Within r2SCAN, an O atom (bonded to 1 In and 2 Ga; 3.38 Å from the defect) at an O vacancy (charge 0; the missing O was bonded to 1 In, 1 Ga and 2 Zn; nearest metals In at 1.5 Å, Ga at 1.8 Å, Zn at 1.8 Å, Zn at 2.8 Å and Ga at 3.7 Å) in amorphous In-Ga-Zn oxide (In:Ga:Zn = 2:1:1) (remark: not checked against measurements; a learned potential made the glass; with the core hole its sign may differ) is found to have an initial-state O 1s binding-energy shift (relative to its element's mean in the defect-free film) of 0.15 eV and an initial-state O 1s binding-energy shift (relative to the same atom without the defect) of -0.08 eV.
O_Se in free-standing monolayer 2H-WSe2 under 2% biaxial tensile strain was studied in HSE06 (remark: not checked against measurements), where its formation energy when neutral (from O2 gas and solid Se) equals -1.03 eV.
Within transition-state theory on RPBE//r²SCAN+rVV10, the reaction PH3(g) → PH2* + H* (dissociative adsorption) at two neighbouring atoms of a step's edge (bare Si and bare Si) on H-covered 4H-SiC(000-1) with bilayer steps, apart from the reacting sites (2.62 nm² supercell) (remark: r2SCAN+rVV10 missed its lab check on barriers; a barrierless path may exist; a spin crossing wasn't calculated; a structure isn't fully relaxed; its electronic state is in doubt) is found to have a log10 of the rate of crossing the barrier in s⁻¹ (from the gas at 1 Torr, per free site, 1100 °C) of 1.6, a log10 of the rate of crossing the barrier in s⁻¹ (from the gas at 1 Torr, per free site, 1350 °C) of 1.9 and a log10 of the rate of crossing the barrier in s⁻¹ (from the gas at 1 Torr, per free site, 1600 °C) of 2.0.
an isolated system of one neutral neon atom and one neutral calcium atom (pair potential normalized to the Coulomb repulsion of the bare nuclei, lowest electronic state obtained) was studied in scalar-relativistic r²SCAN (remark: not checked against measurements), where its screening function (0.9 Å apart) equals 0.0222, its screening function (1 Å apart) equals 0.0170, its screening function (1.1 Å apart) equals 0.0130, its screening function (1.2 Å apart) equals 0.00968, its screening function (1.3 Å apart) equals 0.00702 and its screening function (1.4 Å apart) equals 0.00498.
Within PBEsol + Boltzmann transport with a constant mean free path, CaAg2 (space group Imma) (relaxed using the r2SCAN functional, a the shortest axis and c the longest) (remark: the same calculation in r2SCAN missed its lab check) is found to have an apparent carrier density from the size of the mean Hall coefficient at 295 K of 1.59 ×10²² cm⁻³ and a Hall mobility at 295 K per nm of mean free path of 2.59 cm²/(V s).
Within ωB97M-V//ωB97X-D3(BJ), the gas-phase dissociative electron attachment e⁻ + Zr(OiPr) → Zr + OiPr⁻ (remark: not checked against measurements; an atom's spin-orbit lowering may be too small) is found to have a thermochemical threshold energy at 0 K of 3.11 eV.
Within r²SCAN+rVV10, one HCl molecule in amorphous SiO2 with one OH group to six Si (modelled as Si36O75H6) (at one cell's bottleneck, centred 0.51 Å from the nearest atom of the undisturbed glass, closest contact H to O 1.60 Å, at the transition state) (remark: the glass is a bond-switching model; the top is approximate, as no saddle converged) is found to have a harmonic wavenumber of the guest with the glass held still (highest mode) of 2400 cm-1, a harmonic wavenumber of the guest with the glass held still (2nd highest mode) of 640 cm-1, a harmonic wavenumber of the guest with the glass held still (3rd highest mode) of 510 cm-1, a harmonic wavenumber of the guest with the glass held still (4th highest mode) of 220 cm-1 and a harmonic wavenumber of the guest with the glass held still (5th highest mode) of 90 cm-1.
Within ωB97M-V//ωB97X-D3(BJ), gaseous GeCl3(NEt2) (name: trichloro(diethylamino)germane) (remark: not checked against measurements) is found to have a vertical ionization energy of 8.90 eV, an adiabatic electron affinity of 1.41 eV and an anion vertical detachment energy of 3.13 eV.
aqueous-phase Si–H bond scission by H2O with NH3 assistance in the Si model cluster SiH(SiH3)2-H (with 3 extra explicit water molecules and 1 M etchant, via an associative route) was studied in ωB97M-V/C-PCM//B3LYP-D4 (remark: this method missed its lab check), where its Gibbs energy barrier at 25 °C (largest rise from the reactants or any minimum reached first) equals 100.0 kJ/mol and its log10 of the Eyring rate per bond in s⁻¹ (25 °C, 1 mol/L of etchant) equals -4.7.
Within DD-PBE0 on HSE06 geometries, Co on Hf's site in monoclinic HfO2 (space group P21/c) (charge 0, spin 5/2, about C1 symmetry, nucleus: Co with 6 O at 1.85 to 2.14 Å, part of the defect and with the most spin) (remark: a lower, rearranged state exists) is found to have a net spin on the atom (in its Voronoi cell) of 3.179 electrons.
Within r²SCAN+rVV10//rev-vdW-DF2, the adsorbate cyclo[C(CH2CH3)CH2CH2CH2CH] on a CoAl(110) slab with Al and Co both in the terminating layer (remark: the same calculation in rev-vdW-DF2 missed its lab check on binding energies; the slab's lower magnetic state isn't used) is found to have a harmonic free energy of adsorption at 10 Pa (200 °C) of 0.02 eV, a harmonic free energy of adsorption at 10 Pa (300 °C) of 0.31 eV and a harmonic free energy of adsorption at 10 Pa (400 °C) of 0.59 eV.
*CH2COH → *CH2CO + *H over Ir(111) was studied in harmonic transition-state theory on rev-vdW-DF2 (remark: this method missed its lab check on barriers), where its log10 of the forward rate constant in s⁻¹ (200 °C) equals 8.3, its log10 of the forward rate constant in s⁻¹ (300 °C) equals 9.1, its log10 of the forward rate constant in s⁻¹ (400 °C) equals 9.7 and its log10 of the backward rate constant in s⁻¹ (300 °C, per site at unit coverages) equals 7.8.
an AbC BcA-stacked parallel HfSe2 bilayer (stacking notation starts at the bottom, capitals mark anions) was studied in HSE06 on r²SCAN+rVV10 geometries (remark: not checked against measurements), where its theoretical band gap equals 1.16 eV.
Within PBE0-D3(BJ)//ωB97X-D3(BJ), the gas-phase dissociative electron attachment e⁻ + Sn(iPr)(NMe2)2 → Sn(NMe2)2 + iPr⁻ (remark: not checked against measurements) is found to have a thermochemical threshold energy at 0 K of 1.05 eV.
the Al(CH3)3Cl* + Ti(CH3)Cl2* ⟶ Ti(CH3)2Cl2* + Al(CH3)2Cl* step at the Al-terminated γ-TiAl (110) slab was studied in harmonic transition-state theory on optB88-vdW//rev-vdW-DF2 (remark: the same calculation in rev-vdW-DF2 missed its lab check on barriers; the saddle is only one stage's, and another may be higher; DFT didn't follow the whole path), where its log10 of the forward rate constant in s⁻¹ (200 °C, per site at unit coverages) equals 10.4, its log10 of the forward rate constant in s⁻¹ (300 °C, per site at unit coverages) equals 10.8, its log10 of the forward rate constant in s⁻¹ (400 °C, per site at unit coverages) equals 11.1 and its log10 of the backward rate constant in s⁻¹ (300 °C, per site at unit coverages) equals 5.5.
Within r²SCAN on r²SCAN+rVV10 geometries, the reaction Si-O + HCl → Si-Cl + H-O of one molecule with one Si-O bond in non-crystalline SiO2 (averaged over 3 representative bonds) (remark: the same calculation in r2SCAN+rVV10 missed its lab check on reaction energies; a learned potential made the glass; at some sites the attacked bond doesn't fully break) is found to have a reaction energy (from the free gas and the empty glass, negative if favourable) of 1.41 eV.
Within r2SCAN, vacancy-mediated silver diffusion in titanium trialuminide (space group I4/mmm) (substitutional on the Al site, paired with V_Al) (remark: not checked against measurements; the host rearranges differently round the pair and the lone vacancy) is found to have a solute-vacancy binding energy (positive if they attract) of 0.32 eV.
The Br_S defect in 2H-tungsten disulfide (dopant-favourable growth limit, (Δμ_Br, Δμ_S) = (-1.08, -1.37) eV with respect to the elements) was studied in r²SCAN+rVV10 with HSE06 band edges (remark: not converged with the cell's size; not checked against measurements), where its formation energy with Fermi level at valence band top (charge -1) equals 3.62 eV.
A surface O atom (bonded to 2 H and Al; donating an H bond to O; 0.7 Å below the adsorbate-free surface's top heavy atom) beside reacted HF (split into F (on Al) and H (on O)) on amorphous Al2O3 with 7.2 OH groups/nm² (surface concentration Γ = 0.90 nm⁻²) was studied in r²SCAN ΔSCF on r²SCAN+rVV10 geometries (remark: its lab check passed, but had no case like this; one small patch, and a learned potential made the glass; the surface is metastable, as it has a lower form; other products may be lower), where its core-level O 1s binding energy (from the vacuum level of the adsorbate-free surface, calibrated to one measured line) equals 539.33 eV, its core-level O 1s binding-energy shift (relative to the substrate's own line) equals 3.30 eV, its initial-state part of the O 1s shift (relative to the substrate's own line) equals 1.96 eV and its final-state (screening) part of the O 1s shift (relative to the substrate's own line) equals 1.34 eV.
An In atom (neighbours O at 2.07, 2.08, 2.12, 2.20 and 2.21 Å; nearest metal Zn at 2.89 Å; 4.27 Å from the defect) at interstitial H (charge 0; as H on metal; nearest metals Zn at 1.7 Å, Zn at 1.7 Å, In at 2.8 Å, Zn at 3.0 Å and In at 3.0 Å) in amorphous ternary oxide containing indium and zinc in a mole ratio of 1 to 5 was studied in HSE06 on r²SCAN geometries (remark: a learned potential made the glass; the structure isn't a minimum in HSE06; this method's Ga and In couplings were 30 to 70% too small in two measured radicals; the isotropic part lacks core polarization; this form is never the stable one in HSE06), where its isotropic ¹¹⁵In hyperfine coupling equals -43.3 MHz, its principal ¹¹⁵In hyperfine value (smallest in size) equals -39.0 MHz, its principal ¹¹⁵In hyperfine value (middle in size) equals -45.0 MHz and its principal ¹¹⁵In hyperfine value (largest in size) equals -46.0 MHz.
Within r2SCAN, substitutional N on the O site in amorphous In-Zn-O (In:Zn = 2:1) (in place of an O atom that had three In nearest neighbors at 2.09, 2.09 and 2.12 Å) (remark: a learned potential made the glass; not checked against measurements, and a related check on crystals missed; a single hole may be bound too weakly; one site in one model) is found to have a transition level below conduction band (+1/0) of -0.07 eV and a transition level above valence band (+1/0) of 0.85 eV.
The reaction Si2H6(g) → Si2H5* + H* (dissociative adsorption; Si2H5 goes to the Sn atom and H to the Ge atom) at neighbouring atoms of two dimers in one row (bare Ge and bare Sn) on clean Ge(001)-(2×1) surface (2.56 nm² supercell) was studied in transition-state theory on RPBE//r²SCAN+rVV10 (remark: r2SCAN+rVV10 missed its lab check on barriers), where its log10 of the rate of crossing the barrier in s⁻¹ (from the gas at 1 Torr, per free site, 300 °C) equals -7.3, its log10 of the rate of crossing the barrier in s⁻¹ (from the gas at 1 Torr, per free site, 400 °C) equals -6.0 and its log10 of the rate of crossing the barrier in s⁻¹ (from the gas at 1 Torr, per free site, 500 °C) equals -5.0.
Glide on (111) with slip vector 1/2[1-10] in indium arsenide (space group F-43m) (shuffle set, normal strain of −3% (negative = compressive), energies as enthalpies at that constant normal stress) was studied in r2SCAN (remark: not checked against measurements), where its unstable stacking fault energy (also relaxed sideways) equals 724 mJ/m² and its fraction of the slip at the energy's maximum (also relaxed sideways) equals 0.5.
A Zn atom (bonded to 4 O; 2.46 Å from the defect) at interstitial H (charge -1; as H on metal; nearest metals Ga at 1.5 Å, In at 2.3 Å, Zn at 2.5 Å, Zn at 2.5 Å and Zn at 3.1 Å) in a-InGaZnO (In:Ga:Zn = 1:1:4) was studied in r2SCAN (remark: not checked against measurements; a learned potential made the glass; usually not the lowest form at this charge; includes a lasting rearrangement of the glass; without the cell's charged background, about 0.2 eV higher per unit of positive charge; with the core hole its sign may differ), where its initial-state Zn 1s binding-energy shift (relative to its element's mean in the defect-free film) equals 0.23 eV and its initial-state Zn 1s binding-energy shift (relative to the same atom without the defect) equals -0.08 eV.